Calculations on CdGa2Se4 (cadmium gallium selenide) (R3, no. 146) with r2SCAN+rVV10 yield a modulus of rigidity of 17 GPa and a modulus of elasticity in tension of 44 GPa.
Calculations on NaLi2Sc4W3Mo2Co2 (P4/mmm, no. 123) with DFT-r2SCAN yield a modulus of rigidity of 37 GPa and a modulus of elasticity in tension of 92 GPa.
Calculations on Mg2SnGeN4 (I-4, no. 82) with DFT-r2SCAN yield a modulus of rigidity of 76 GPa and a modulus of elasticity in tension of 194 GPa.
Calculations on Sr4Zn2O (P4/nmm) with DFT-r2SCAN yield a modulus of rigidity of 21 GPa and a modulus of elasticity in tension of 51 GPa.